{"formula": "monoclinic zirconium(IV) oxide", "sg": "P21/c, #14", "case": "Ir_Zr, charge -2, spin 1/2, about C1 symmetry, nucleus: Zr with 7 O at 2.03 to 2.29 Å, 3.81 Å from the atom with the most spin", "xc": "r2SCAN on HSE06 geometries", "remark": "hardly checked against measurements for such a metal; this charge is never the stable one; the isotropic part lacks core polarization; in a test radical the isotropic part was over 25% off the all-electron value", "b(⁹¹Zr) (axial hf coupling, A∥ = a + 2b) [MHz]": -0.49}